Computed values

amorphous InGaZnO$_4$ surface at a coverage of 6.9 OH per nm², surface O atom (bonded to Ga and In; accepting an H bond from N; 1.2 Å below the adsorbate-free surface's top heavy atom) beside reacted Sn(NMe2)4 (turned into C8H25N4Sn (with H from the slab, on Ga and O)), at a coverage of 0.86/nm²; r2SCAN+rVV10 (remark: one small patch, and a learned potential made the glass; the surface is metastable, as it has a lower form; other products may be lower); O–Ga bond length 1.81 Å; O–In bond length 2.06 Å; H···acceptor distance of the hydrogen bond accepted from N 1.58 Å